We ran r2SCAN ΔSCF on a Zn atom (with a share of the trapped electrons; neighbours O at 1.97, 1.98 and 2.09 Å; nearest metal Zn at 2.59 Å; 1.48 Å from the defect) at an O vacancy with one H 2.3 Å away (charge -1; as H on metal; the missing O was bonded to 1 In and 4 Zn; the metals nearest to the vacant site are Zn at 1.5 Å, Zn at 1.7 Å, Zn at 2.0 Å, Zn at 2.4 Å and In at 2.4 Å) in amorphous oxide of In and Zn in the atomic ratio 1:5 (remark: not checked against measurements; a learned potential made the glass; it may ionize in a larger cell; metals trap two of the electrons, and in HSE06 such forms are almost never as stable as charge +1; without the cell's charged background, about 0.2 eV higher per unit of positive charge) and found that its Zn 2p XPS binding energy shift vs. the mean over Zn atoms in the defect-free film is 0.23 eV.